At the r2SCAN with HSE06 band edges level, a substitutional cobalt dopant (Co_{Si}) in diamond cubic silicon (space group Fd-3m) (in the growth that favours it most, with chemical potentials relative to the elements of -1.23 eV for Co and 0 eV for Si) (remark: not checked against measurements) shows a formation energy at the VBM for charge state +1 of 2.87 eV, a formation energy at the VBM for charge state 0 of 3.21 eV, a formation energy at the VBM for charge state -1 of 4.16 eV, a formation energy at the VBM for charge state -2 of 5.50 eV and a formation energy with the Fermi level at midgap of 3.21 eV.